First-principles data

Compound & Symmetry & Functional & Result \\
\hline
NbTa2V3C6 & P-3m1 & DFT-r2SCAN & formation enthalpy -0.62 eV atom⁻¹ \\
HfAuCuIn & F-43m & DFT-r2SCAN & volume per atom 17.7 A^3/atom \\